Computed values

Compound & Space group & Case & Functional & Calculated min. direct gap [eV] \\
\hline
NaTlSSe & I2$_{1}$2$_{1}$2$_{1}$ & - & GW (G0W0@HSE06) & 2.279 \\
RbNaLi$_{2}$Se$_{2}$ & P4mm & cell parameters taken from RbNaLi$_{2}$S$_{2}$ & TASK & 4.747 \\
AgInSTe & I2$_{1}$2$_{1}$2$_{1}$ & - & N12 & 0.408 \\
GeSi$_{5}$ & I$\bar{4}$m2 & at 2 GPa & LDA & 0.438 \\